DFT results

Within rSCAN, CdCoF6Li in P-31c, No. 163 (spin polarisation off) is found to have a calculated bandgap of 2.26 eV.
Within DFT (r2SCAN), La2O9Sc2Y2 in P3m1, No. 156 (fixed La2Y2Lu2O9 cell) is found to have an electron band mass of 1.55 m_0.
CFe4SnTi2 in P4/mmm, No. 123 was studied in DFT (PBE) (remark: doubtful), where its density of states within about 0.2 eV of the Fermi energy equals 0.275 states/eV per atom.
Within PET-OMat-S (machine-learned potential), Ga2PAs in P-4m2 (on the lattice of In2PAs) is found to have a lowest Γ-point phonon frequency excluding acoustic modes (imaginary reported as negative) of 88.24 cm^-1.